WNi8 (001) surface (I4/mmm), 3.5-Å-thick slab
functional: WC
density of states within about 0.2 eV of the Fermi level: 1.655 states/eV per atom

LiNb4O6 (Pmmm), Li_Nb^{0} defect (site 3 of 3), simulation box of 33 atoms
functional: DFT-r2SCAN
mean outward shift of the defect site's first shell of neighbours: 0.117 Å
largest shift of a host atom: 0.201 Å

Co3NiSi2 (Pmn21), Fe_Co defect (site 2 of 3), site fraction 1/12
functional: DFT-r2SCAN
density of states within about 0.4 eV of the Fermi level: 0.481 states/eV per atom
spin polarisation near the Fermi level: -23.82 %
net spin moment of the cell: 11.59 μB
largest spin moment on one atom: 2.428 μB

Mg3La3Ir2Au (10-10) surface (P-62m), 19.6-Å-thick slab
functional: DFT-r2SCAN
density of states within about 0.2 eV of the Fermi level: 0.627 states/eV per atom

CsVS2O8 (P-3)
functional: DFT-HSE06
computed gap between filled and empty levels: 3.220 eV
largest spin moment on one atom: 1.682 μB

haradaite (SrVSi2O7), N_O defect (site 4 of 4), site fraction 1/28
functional: r2SCAN+rVV10
net spin moment of the cell: 3 μB
largest spin moment on one atom: 0.781 μB

V2Pd2C (10-11) surface (R-3m), 9.8-Å-thick slab
functional: DFT-PBEsol
surface energy: 2.16 J/m²

Mo2WMn6Si3 (C2/m)
functional: PET-OMat-S (machine-learned potential)
transverse speed of sound in a polycrystal: 3.642 km/s
elastic Debye temperature: 527.0 K

TiVMo2N4 (P-6m2), (11-20) surface, 7.0 Å film
functional: HSE12
work function: 3.98 eV

CrMo3C2N2 (P3m1)
functional: PBEsol+DMFT
largest lasting moment of a d shell in the paramagnet: 0.164 μB
largest instantaneous moment of a d shell: 1.901 μB
mass enhancement of the quasiparticles: 1.149

Co2ZnAl3 (110) surface (P4/mmm), 4.0-Å-thick slab
functional: r2SCAN+rVV10
largest spin moment on one atom: 1.322 μB

SrFeN2, (110) film, ≈9-Å-thick layer with the outermost N substituted by As, indices in the ordered crystal's lattice basis
functional: SOGGA
work function: 3.12 eV

W2Pt3Pd (110) surface (Pmm2), 9.0-Å-thick slab
functional: DFT (LDA)
computed band gap: 0.00 eV

BaAu2SiSe4 (001) surface (I222), 4.1-Å-thick slab
functional: r2SCAN+rVV10
ionization energy: 5.59 eV

1T-TiS2, W_Ti defect, site fraction 1/9
functional: DFT (LDA)
computed gap between filled and empty levels: 0.000 eV

Ag3Cu2Al5 (Cm), V_Al^{0} defect (next to 4 Ag, 6 Al and 2 Cu), simulation box of 30 atoms
functional: DFT-r2SCAN
density of states within about 0.4 eV of the Fermi level: 0.228 states/eV per atom

Mg2Ge2SbAs2P (C2)
functional: DFT (LDA)
electron effective mass: 0.09 electron masses

In2Ga2P3As (Amm2), V_P^{0} defect (site 2 of 2), 32-atom supercell, referenced to the pure elements
functional: DFT-r2SCAN
formation energy: 2.69 eV

NbSe2 (Cmcm)
functional: PBEsol+DMFT
computed band gap: 0.00 eV
experimental value: NbSe2 (trigonal prismatic polymorph): band gap 0 eV (a metal, no gap)

MoMnFeGa (110) surface (F-43m), 8.2-Å-thick slab
functional: MACE-MPA-0 (machine-learned potential)
surface energy: 1.96 J/m²

KNaWO2F4 (P4/nmm), W_Na^{0} defect, simulation box of 36 atoms
functional: r2SCANh
computed gap between filled and empty levels: 0.620 eV
net spin moment of the cell: 1 μB
largest spin moment on one atom: 0.476 μB

Pt4S3Se3Te2 (P1), Ga substituting for Pt (next to 5 S and 1 Se), 1 in 8
functional: DFT-PBEsol
density of states within about 0.4 eV of the Fermi level: 0.270 states/eV per atom

geikielite (MgTiO3), Ir_Mg defect, site fraction 1/8
functional: DFT (LDA)
computed gap between filled and empty levels: 0.000 eV

TiIr3 (P63/mmc)
functional: PET-MAD-S 1.6 (machine-learned potential)
shear modulus (Hill average): 151.2 GPa
Young's modulus (Hill average): 380.2 GPa
elastic constant C11: 493.4 GPa
elastic constant C12: 146.6 GPa
elastic constant C13: 135.0 GPa
elastic constant C33: 525.5 GPa